Simulation summary

At the PBEsol level, the (11-20) surface of In2AuCoSb2 in R-3m (8.9 Å film) shows a workfunction of 4.5 eV.
At the r²SCAN+SOC level, SrRh$_{2}$Ga$_{2}$ in #139 shows a near-Fermi-level density of states (DOS, window half-width ≈ 0.4 eV) of 0.314 states/eV per atom.
At the r²SCAN level, neutral interstitial O (O$_{i}$) in BaCaGa in #129 (pure-element reservoirs, 24-atom supercell) shows a ΔE$_{f}$ of -5.2 eV.
According to r²SCAN, NaRa$_{2}$O$_{6}$At in #225 has a calculated largest E$_{g}$ near the Fermi energy of 3.288 eV and a calculated gap between the highest occupied and lowest unoccupied levels of 1.487 eV.